DFT results

When unstrained AlAs (F-43m) is measured, the band gap is 2.16 eV (approximate).
Task: estimate the GGA-PBE result for wurtzite AlAs (in the GaAs lattice).
Answer: calculated electronic band gap 1.68 eV

Task: estimate the PW91 result for monoclinic Sc2In2AlGaN6 in #6.
Answer: calculated minimum direct band gap 1.717 eV

Q: What does PBE+D3(BJ) give for monoclinic GeSiO4 in #5 (under uniaxial strain of -1% in the [001] direction) (remark: doubtful)?
A: The directional harmonic mean hole mass ⟨1/mh*⟩⁻¹ is 9.065 m₀.

Task: estimate the GGA-PBE result for wurtzite AlN.
Answer: me* 0.30 m₀